DFT results

When the reaction cyclo[C(CH2CH3)CH2CH2CHCH]* → EtCpH* + H* on Ru(10-15) (EtCpH: 1-ethylcyclopentadiene) is calculated with RPBE//rev-vdW-DF2, the activation energy from the adsorbed reactant is 0.18 eV.

We ran RPBE//rev-vdW-DF2 on the reaction MoCp(CO)2(NO)* → MoCp(CO)2* + NO* on Mo(321) (remark: it probably has a faster way to split; only an estimate, as no saddle converged) and found that its activation energy from the adsorbed reactant is 0.50 eV and its TS energy vs. gas-phase reactant is -2.78 eV.